Computed values

Compound & Case & Method & Remark & Shortest edge of the pseudocubic cell [Å] & Middle edge of the pseudocubic cell [Å] & Longest edge of the pseudocubic cell [Å] \\
\hline
monoclinic (P21/c) ZrO2 with Y on 6.25% of the cation sites, compensating vacancies on 1.56% of the O sites and uncompensated vacancies on 3.12% of the O sites & stress-free, one quasi-random Zr30Y2O61 cell & HSE06 & not checked against measurements & 5.180 & 5.194 & 5.336 \\
HfO2 in the antipolar Pbca structure, dual-substituted on the cation sublattice with 3.12% Y and 3.12% Ta & stress-free, Hf30YTaO64 SQS supercell, one configuration & r2SCAN & not checked against measurements & 5.012 & 5.068 & 5.233 \\
yttrium-doped HfO2, monoclinic P21/c polymorph, 6.25% cation-site substitution, 1.56% of O sites vacant as compensation & coherent with the (001) plane of the polar phase at -2% biaxial strain, in its own most stable orientation, one SQS supercell (Hf30Y2O63) & PBEsol & not checked against measurements & 4.932 & 5.136 & 5.363 \\
oxygen-deficient tetragonal ZrO2 (P42/nmc), 1.56% of O sites vacant with no charge compensation & fully relaxed Zr32O63 supercell & r²SCAN+rVV10 & not checked against measurements & 5.080 & 5.080 & 5.196 \\
baddeleyite-type (P21/c) Hf0.25Zr0.75O2 with 3.12% of O sites left empty and no charge compensation of the vacancies & stress-free, Zr24Hf8O62 SQS supercell, one configuration & r2SCAN & not checked against measurements & 5.141 & 5.211 & 5.314 \\
yttrium-doped tetragonal Hf0.5Zr0.5O2 (P42/nmc), 6.25% of cation sites, with O vacancies on 1.56% (compensating) plus 1.56% (uncompensated) of O sites & stress-free, Hf15Zr15Y2O62 SQS supercell, one configuration & r²SCAN+rVV10 & not checked against measurements & 5.080 & 5.085 & 5.161 \\
samarium-doped ZrO2, monoclinic P21/c polymorph, 6.25% cation-site substitution, 1.56% of O sites vacant as compensation & stress-free, Zr30Sm2O63 SQS supercell, one configuration & PBEsol & not checked against measurements & 5.173 & 5.220 & 5.332 \\
antipolar Pbca polymorph of Hf0.5Zr0.5O2 co-substituted with gadolinium (12.5% of metal sites) and silicon (6.25% of metal sites) and compensated by oxygen vacancies (3.12% of oxygen sites) & stress-free, Hf13Zr13Gd4Si2O62 SQS supercell, one configuration & r2SCAN & not checked against measurements & 5.092 & 5.126 & 5.220 \\
polar orthorhombic ZrO2 (space group 29) with cation-site Y at 6.25% and compensating O vacancies on 1.56% of the O sublattice & coherent with the (111) plane of the polar phase at +1% biaxial strain, in its own most stable orientation, one SQS supercell (Zr30Y2O63) & LDA & not checked against measurements & 5.052 & 5.079 & 5.236 \\
monoclinic (P21/c) Hf0.5Zr0.5O2 with S on 6.25% of the anion sites & stress-free, Hf16Zr16O60S4 SQS supercell, one configuration & PBEsol & not checked against measurements & 5.161 & 5.215 & 5.287 \\
12.5 cat.% Al + 6.25 cat.% Ge co-doped tetragonal HfO2 (P42/nmc) with compensating O vacancies on 3.12% of O sites & stress-free, Hf26Al4Ge2O62 SQS supercell, one configuration & HSE06 & not checked against measurements; the tetragonal cell is distorted, and is tetragonal only on average & 5.016 & 5.030 & 5.166 \\
ZrO2:Si (6.25 cat%) in the monoclinic P21/c phase & coherent with the (001) plane of the polar phase at +3% biaxial strain, in its own most stable orientation, one SQS supercell (Zr30Si2O64) & LDA & not checked against measurements & 5.069 & 5.154 & 5.394 \\
monoclinic (P21/c) Hf0.5Zr0.5O2 with Ce on 3.12% of the cation sites & stress-free, one quasi-random Zr16Hf15CeO64 cell & r²SCAN+rVV10 & - & 5.124 & 5.221 & 5.284 \\
polar orthorhombic Hf0.5Zr0.5O2 (space group 29) with cation-site Sc at 6.25% and compensating O vacancies on 1.56% of the O sublattice & coherent with the (001) plane of the polar phase at +1% biaxial strain, in its own most stable orientation, one SQS supercell (Hf15Zr15Sc2O63) & LDA & not checked against measurements & 4.968 & 5.046 & 5.239 \\
monoclinic (P21/c) ZrO2 with Zn on 3.12% of the cation sites and Mo on 3.12% of the cation sites & stress-free, one quasi-random Zr30ZnMoO64 cell & r2SCAN & not checked against measurements & 5.144 & 5.211 & 5.328 \\
lutetium-doped ZrO2, monoclinic P21/c polymorph, 6.25% cation-site substitution, 1.56% of O sites vacant as compensation & stress-free, Zr30Lu2O63 SQS supercell, one configuration & LDA & not checked against measurements & 5.102 & 5.185 & 5.253 \\
La/Nb co-doped tetragonal ZrO2 (P42/nmc) with 6.25% La and 6.25% Nb on the cation sites & coherent with the (001) plane of the polar phase at 0% biaxial strain, in its own most stable orientation, one SQS supercell (Zr28La2Nb2O64) & r2SCAN & not checked against measurements & 5.108 & 5.131 & 5.312 \\
Hf0.5Zr0.5O2:Ti (9.38 cat%) in the monoclinic P21/c phase & stress-free, Zr15Hf14Ti3O64 SQS supercell, one configuration & HSE06 & not checked against measurements & 5.110 & 5.156 & 5.304 \\
non-polar orthorhombic (Pbcn) HfO2 with Si on 6.25% of the cation sites, with the dopants filling adjacent cation planes in turn, normal to the polar phase's b axis & fully relaxed Hf30Si2O64 supercell & r2SCAN & not checked against measurements & 4.865 & 5.164 & 5.685 \\
La/Ta co-doped tetragonal Hf0.5Zr0.5O2 (P42/nmc) with 6.25% La and 6.25% Ta on the cation sites & stress-free, Hf14Zr14La2Ta2O64 SQS supercell, one configuration & r²SCAN+rVV10 & not checked against measurements & 5.099 & 5.114 & 5.209 \\
antipolar orthorhombic ZrO2 (space group Pbca) with substitutional molybdenum at 6.25% of cation sites and charge-compensating vacancies at 3.12% of cation sites & stress-free, Zr29Mo2O64 SQS supercell, one configuration & r2SCAN & not checked against measurements & 5.025 & 5.090 & 5.256 \\
Al/Ta co-doped tetragonal ZrO2 (P42/nmc) with 3.12% Al and 3.12% Ta on the cation sites & stress-free, Zr30AlTaO64 SQS supercell, one configuration & HSE06 & not checked against measurements & 5.068 & 5.069 & 5.230 \\
magnesium-doped ZrO2, monoclinic P21/c polymorph, 9.38% cation-site substitution, 4.69% of O sites vacant as compensation & stress-free, Zr29Mg3O61 SQS supercell, one configuration & HSE06 & not checked against measurements & 5.156 & 5.170 & 5.302 \\
antipolar orthorhombic (Pbca) HfO2 with Al on 12.5% of the cation sites and compensating vacancies on 3.12% of the O sites, with the dopants filling adjacent cation planes in turn, normal to the polar phase's b axis & stress-free, Hf28Al4O62 cell & LDA & not checked against measurements & 4.898 & 4.968 & 5.140 \\